First-principles data

compound & space group & theory & remark & ΔE$_{f}$ [eV/atom] \\
\hline
InAlTe2 & Cm & PBEsol & - & -0.3 \\
rhombohedral platinum nickel telluride Pt$_{3}$NiTe$_{8}$ & No. 166 & rev-vdW-DF2 & - & -0.3 \\
tetragonal gold indium sulfide AuInS$_{2}$ & No. 84 & LDA & doubtful: it relaxed to a cell whose proportions differ from the given one's by over 8% & -0.3 \\
orthorhombic V-Ir-Co-Ni compound VIrCoNi & No. 47 & mBEEF & doubtful: it includes the strain energy of another functional's geometry & -0.4 \\
orthorhombic Ta-Ir compound TaIr & No. 62 & r2SCAN+rVV10 & - & -0.6 \\
rhombohedral Ba-Cd-Zn compound BaCdZn$_{2}$ & No. 160 & r2SCAN & - & -0.2 \\
Ga8Pb & I4/mmm & SevenNet-l3i5 (machine-learned potential) & - & 0.1 \\
CoFe3N4 & Pc & MACE-MPA-0 (machine-learned potential) & - & 0.0 \\